First-principles data

With DFT-r2SCAN, we obtain for an O atom (bonded to 3 In and 1 Zn; 3.64 Å from the defect) at an O vacancy (charge 0; the missing O was bonded to 1 In, 2 Ga and 1 Zn; nearest metals Ga at 1.5 Å, In at 1.9 Å, Zn at 2.0 Å, Ga at 2.4 Å and In at 3.2 Å) in amorphous oxide with a metal composition of In:Ga:Zn = 2:1:3 (remark: not checked against measurements; a learned potential made the glass; with the core hole its sign may differ) an initial-state O 1s core-level binding energy shift relative to the O average in the defect-free film of -0.15 eV and an initial-state O 1s core-level binding energy shift relative to the same atom in the defect-free structure of -0.02 eV.

Calculations on interstitial O2 in an amorphous In–Ga–Zn oxide with atomic ratio In:Ga:Zn = 2:1:1 (at a site beside a void where it rests at charge 0 as a triplet O2 molecule, with O bonded to In at 2.61 Å, and O bonded to Zn at 2.30 Å) with HSE06 (relaxed in HSE06) (remark: a learned potential made the glass; not checked against measurements, and a related check on crystals missed; one site in one model; includes a lasting rearrangement of the glass) yield an E_c − ε(0/2-) of 0.87 eV, an E_c − ε(0/1-) of 1.04 eV and an E_c − ε(1-/2-) of 0.69 eV.